r2SCAN+rVV10 gives the reaction CCTBA → CO* + C11H10Co2O5* (dissociative adsorption) on bare Co(0001) facet (0.84 nm² cell) (remark: crowded by its periodic images) a Bader partial charge of the reacting carbon atom at the transition state of 0.57 e.